indium monophosphide (F4̄3m, No. 216) (uniaxial deformation normal to the (111) planes, Poisson effect suppressed) was studied in DFT (PBEsol) (remark: not checked against measurements), where its ideal strength in uniaxial strain (first peak of the true stress) equals 11.9 GPa and its engineering tensile strain at the peak stress equals 16.1 %. Within DFT (PBEsol), elemental rhodium (Fm3̄m, No. 225) (uniaxial deformation normal to the (111) planes, Poisson effect suppressed) (remark: not checked against measurements; in r2SCAN an instability sets in before the peak) is found to have an ideal strength in uniaxial strain (first peak of the true stress) of 44.6 GPa and an engineering tensile strain at the peak stress of 21 %. Within HSE06 on r²SCAN geometries, gallium monoarsenide (F4̄3m, No. 216) (uniaxial deformation normal to the (111) planes, Poisson effect suppressed) (remark: not checked against measurements; in r2SCAN an instability sets in before the peak) is found to have an ideal strength in uniaxial strain (estimated at r2SCAN's peak strain) of 12.7 GPa. Within DFT (PBEsol), carborundum (P6₃mc, No. 186) (4H phase, strain applied normal to the (0001) plane with in-plane lattice vectors fixed) (remark: not checked against measurements) is found to have an ideal strength in uniaxial strain (first peak of the true stress) of 47.7 GPa and an engineering tensile strain at the peak stress of 15 %. hafnium(IV) oxide (P2₁/c, No. 14) (baddeleyite, a < b < c, β = 100°, uniaxial strain perpendicular to (010), transverse lattice vectors fixed) was studied in HSE06 on r²SCAN geometries (remark: not checked against measurements), where its ideal strength in uniaxial strain (estimated at r2SCAN's peak strain) equals 23.1 GPa. Within DFT (PBEsol), aluminium (Fm3̄m, No. 225) (uniaxial deformation normal to the (110) planes, Poisson effect suppressed) (remark: not checked against measurements; the functionals may not fail in the same way; in r2SCAN an instability sets in before the peak) is found to have an ideal strength in uniaxial strain (first peak of the true stress) of 11.8 GPa and an engineering tensile strain at the peak stress of 57 %. Within r2SCAN meta-GGA, elemental tantalum (Im3̄m, No. 229) (uniaxial deformation normal to the (110) planes, Poisson effect suppressed) (remark: not checked against measurements; in r2SCAN an instability sets in before the peak) is found to have an ideal strength in uniaxial strain (first peak of the true stress) of 36.4 GPa, an engineering tensile strain at the peak stress of 33 % and a ratio of the ideal strength to the longitudinal modulus of 0.124. Within HSE06 on r²SCAN geometries, lithium metatantalate (R3c, No. 161) (LiNbO₃-type phase, uniaxially strained normal to (112̄0), no Poisson relaxation) (remark: not checked against measurements) is found to have an ideal strength in uniaxial strain (estimated at r2SCAN's peak strain) of 10.9 GPa.